Simulation summary

Task: estimate the SevenNet-l3i5 (machine-learned potential) result for neutral antisite lead on the selenium sublattice (Pb_Se) (site 2 of 2) in Pb4SSe3 [Imm2] (32-atom cell, from the pure elements).
Answer: defect formation energy 2.38 eV

Task: estimate the r²SCAN result for a neutral Al vacancy (site 5 of 5) in GaAl5As5Sb [Pm] (48-atom cell, from the pure elements).
Answer: defect formation energy 3.97 eV

Task: estimate the r²SCAN result for a neutral interstitial copper atom (Cu_i) in BaRuSbO6 [P312] (27-atom cell, from the pure elements).
Answer: defect formation energy 0.29 eV

Q: What does SevenNet-l3i5 (machine-learned potential) give for a neutral native bismuth interstitial (Bi_i) in Bi5S8 [F-43m] (26-atom cell, Bi-rich)?
A: The defect formation energy is -1.07 eV.

Task: estimate the r²SCAN result for a neutral In-on-Ag antisite in AgCuIn4 [Cccm] (36-atom cell, from the pure elements) (remark: doubtful).
Answer: defect formation energy 0.59 eV

Q: What does r²SCAN give for a neutral C interstitial in LaZnSi [P63/mmc] (36-atom cell, from the pure elements)?
A: The defect formation energy is 1.21 eV.

Q: What does rVV10 give for a neutral interstitial hydrogen atom (H_i) in PtZn3 [Pm-3m] (32-atom cell, Pt-rich) (remark: doubtful: it includes the strain energy of another functional's geometry)?
A: The defect formation energy is 0.99 eV.

Q: What does r2SCAN+D4 give for neutral antisite aluminum on the antimony sublattice (Al_Sb) in Ga3AlP3Sb [Pmm2] (32-atom cell, from the pure elements) (remark: doubtful)?
A: The defect formation energy is 1.28 eV.

Q: What does PBEsol give for a neutral As vacancy (site 5 of 5) in In5AlAs5Sb [P3m1] (36-atom cell, from the pure elements) (remark: doubtful)?
A: The defect formation energy is 2.45 eV.

Task: estimate the HSE06 result for the neutral indium vacancy (V_In) (site 3 of 6) in In6Ga2N5As3 [P3m1] (48-atom cell, from the pure elements) (remark: doubtful: it includes the strain energy of another functional's geometry).
Answer: defect formation energy 5.67 eV

Task: estimate the HSE06 result for the neutral lanthanum vacancy (V_La) in LaRh2B2N [I4/mmm] (30-atom cell, from the pure elements) (remark: doubtful: it includes the strain energy of another functional's geometry).
Answer: defect formation energy 4.94 eV

Task: estimate the rev-vdW-DF2 result for a neutral interstitial hydrogen atom (H_i) in CaLa2Ru [C2/m] (24-atom cell, from the pure elements) (remark: doubtful: it includes the strain energy of another functional's geometry).
Answer: defect formation energy -0.31 eV

Q: What does SG4 give for the neutral rhodium vacancy (V_Rh) (12-fold site) in Rh3Ge2 [P-3m1] (30-atom cell, Ge-rich) (remark: doubtful: it includes the strain energy of another functional's geometry)?
A: The defect formation energy is 0.89 eV.

Q: What does PBEsol give for the neutral hafnium vacancy (Vac_Hf) in V2HfTa2C5 [R3m] (40-atom cell, from the pure elements)?
A: The defect formation energy is 6.33 eV.

Q: What does PET-OMat-S+D3(BJ) (machine-learned potential) give for a neutral Sn interstitial in Sn2GeS3Se3 [P3m1] (36-atom cell, from the pure elements)?
A: The defect formation energy is -0.50 eV.

Task: estimate the HSE06 result for the neutral strontium vacancy (V_Sr) in Sr2AlNbO6 [I4/m] (40-atom cell, from the pure elements) (remark: doubtful: it includes the strain energy of another functional's geometry).
Answer: defect formation energy 10.42 eV